According to r²SCAN, hcp Ru(0001) with one adsorbed Ru atom per cell (101 Å² surface cell) has a mean Ru-Ru bond length between added atoms and the substrate of 2.37 Å.